At the transition-state theory on r2SCAN+rVV10 (no better than guessing on published processes) level, the initial uptake of bis(ethylcyclopentadienyl)ruthenium after the inhibitor acetic acid (100 Pa; a layer with a one-molecule gap in each cell wherever it stays) on bare TiN(100) versus amorphous Si3N4 with 4.3 NH2 and 4.3 NH per nm² (precursor at 10 Pa) (remark: this method missed its lab check on sticking probabilities; first steps on ideal surfaces, not a film's selectivity; one patch of a glass that a learned potential made; the slab has a lower form; this approach missed its lab check on selectivity; uptake on Si3N4 is rough; uptake on TiN(100) is rough) shows an orders of magnitude in uptake-rate ratio, TiN(100) over Si3N4, at 250 °C of 18.4 and an orders of magnitude in uptake-rate ratio, TiN(100) over Si3N4, at 350 °C of 15.5.